{"compound": "Co11Si28", "space_group": "R-3m, no. 166", "method": "DFT-r2SCAN", "reflectance at 58.4 nm by TDDFT [%]": 17.3, "reflectance at 30.4 nm by TDDFT [%]": 0.38, "depth of absorption at 58.4 nm by TDDFT [nm]": 17.9, "depth of absorption at 30.4 nm by TDDFT [nm]": 56.7}
{"compound": "Tc2OsC", "space_group": "P-6m2", "method": "DFT-r2SCAN", "reflectance at 58.4 nm by TDDFT [%]": 38.3, "reflectance at 30.4 nm by TDDFT [%]": 0.60, "depth of absorption at 58.4 nm by TDDFT [nm]": 4.1, "depth of absorption at 30.4 nm by TDDFT [nm]": 19.5}